- cesium rubidium calcium iodide CsRbCaI₄ (I4mm, no. 107): r²SCAN me* 0.62 m₀
- W-Mo compound WMo₂ (P4/nmm, no. 129), cell parameters taken from TaMo₂: GGA-PBEsol ρλ along the c-axis 7.479 10⁻¹⁶ Ω m²
- chalcopyrite AuInTe₂: GGA-PBEsol lowest zone-centre optic mode frequency (negative when imaginary) 22.03 cm-1
- Sr-Mg-Au-Sn compound SrMgAu₂Sn₂ (P3̄m1, no. 164): HSE electronic density of states near the Fermi level (within about 0.2 eV) 0.302 states/eV per atom
- Sr₄SbTe₂Cl (I4/mmm, no. 139), (100)-plane biaxial strain: -2.4%: SevenNet-0+D3(BJ) (machine-learned potential) cell volume per atom 34 A^3/atom
- Ti-Cu-Ag compound Ti₂CuAg₃ (P6̄m2, no. 187): GGA-PBEsol electronic density of states near the Fermi level (within about 0.2 eV) 0.745 states/eV per atom
- Hf-Pt-Al compound Hf₂PtAl₃ (Cmmm, no. 65): HSE B0 138 GPa
- Ta-Ir-Rh-Zn compound TaIrRhZn (I4̄m2, no. 119): PET-OMat-S (machine-learned potential) elastic stiffness constant C44 113.4 GPa, νH 0.333, longitudinal sound velocity vl (polycrystalline) 4.792 km s⁻¹, speed of sound (shear waves, polycrystal) 2.399 km s⁻¹, θD^el 324.8 K
- SnSb₄Se₇ (P3̄m1, no. 164): r²SCAN+rVV10 lowest zone-centre optic mode frequency (negative when imaginary) 16.22 cm-1
- In₄AlN₂As₃ (R3m, no. 160): HISS cell volume per atom 21 A^3/atom
- Hg₄Se₃Te (Pmm2, no. 25): PET-OMat-S (machine-learned potential) cell volume per atom 32 A^3/atom
- Zn4SeS2Te (Cm): HSE calculated band gap Eg 1.7 eV
- lithium lutetium ruthenium oxide LiLu₂RuO₆ (P2₁/c, no. 14): HSE cell volume per atom 11 A^3/atom
- Ca3Y2LuRh6 (Cmmm): GGA-PBEsol B0 94 GPa
- CuAg₃Si₂Se₆ (P1, no. 1), at 1.5 GPa: PET-MAD-S 1.6 (machine-learned potential) lowest zone-centre optic mode frequency (negative when imaginary) 23.64 cm-1
- RbLi₂BiBrCl₅ (P1, no. 1): HSE calculated band gap Eg 4.7 eV
- HfZrS₃Se (Pm, no. 6), uniaxial strain ε = +1% along [001]: r²SCAN+D3(BJ) calculated direct gap Eg,dir 1.248 eV
- tantalum titanium nitride TaTiN₂ (Pmc2₁, no. 26): PET-OMAD-S (machine-learned potential) (remark: without LO-TO splitting) ω_max(Γ) 598 cm-1
- Sn₂TaSe₄Te₂ (C2/m, no. 12): GGA-PBEsol cell volume per atom 27 A^3/atom
- Ru4Zn2SnGe (P4/mmm), on the lattice of Ru4Zn2GaGe: r²SCAN room-temperature resistivity 13 micro-ohm cm
- Nb-Mn-Co-Pd compound Nb₆Mn₄CoPd (I4/mmm, no. 139): PET-OMat-S (machine-learned potential) formation energy from the elements -0.1 eV per atom
- Rb₃NbSeTe₃ (R3m, no. 160), +2.4% biaxial strain parallel to (0001), zero out-of-plane strain: r²SCAN lowest zone-centre optic mode frequency (negative when imaginary) 30.14 cm-1, ε∞ (isotropic average) 4.252, directionally averaged long-wavelength refractive index 2.062
- MgNi3B (Pm-3m): GGA-PBEsol cell volume per atom 11 A^3/atom
- Mg-Hf-Zn compound MgHf₂Zn (P4mm, no. 99): r²SCAN+SOC formation energy from the elements -0.1 eV per atom
- MgZnCd2Te3Se (Cm): r²SCAN me* 0.13 m₀
- Ta-Cu-Al compound TaCu₂Al (P4/mmm, no. 123): PET-OMAD-S (machine-learned potential) (remark: without LO-TO splitting) ω_max(Γ) 287 cm-1
- Nb-V-W compound NbVW (Imma, no. 74): HSE electronic density of states near the Fermi level (within about 0.2 eV) 0.377 states/eV per atom, G_VRH 97.41 GPa, aggregate Young's modulus Y (VRH) 257.5 GPa, νH 0.322, longitudinal sound velocity vl (polycrystalline) 5.730 km s⁻¹, speed of sound (shear waves, polycrystal) 2.938 km s⁻¹
- ScCuSSe (P3m1, no. 156): MS1 me* 0.92 m₀
- lanthanum yttrium antimonide La₃YSb₄ (Cmmm, no. 65): optB88-vdW electronic density of states near the Fermi level (within about 0.2 eV) 0.120 states/eV per atom
- lutetium gold oxide Lu₂AuO₂ (I4/mmm, no. 139): GGA-PBEsol (remark: without LO-TO splitting) ω_max(Γ) 567 cm-1
- beryllium magnesium zinc sulfide BeMgZn₂S₄ (P4̄2m, no. 111), (100)-plane biaxial strain: -1%: r²SCAN ΔE vs. the undeformed cell 1.192 meV per atom, half-trace of the in-plane stress tensor (compression negative) -1.023 GPa
- Sc-Au-In compound Sc₂AuIn (P4/mmm, no. 123): SCAN electronic density of states near the Fermi level (within about 0.2 eV) 0.611 states/eV per atom